α-cristobalite SiO2(101) with 4.9 single silanols per nm², band of the rock of CH3 bonded to C (mixed with the C-C stretch of CH3 bonded to C; the 4th highest in wavenumber of 5 such; 2 modes per cell) at the reacting site after the step O-HfCl3* + tBuOH → O-HfCl2(OtBu)* + HCl (earlier: HfCl4 binds at O-H and loses Cl as HCl), 1.6 nm² cell
functional: r2SCAN+rVV10
remark: the product may have lower forms
share of the named motion in the band: 51 %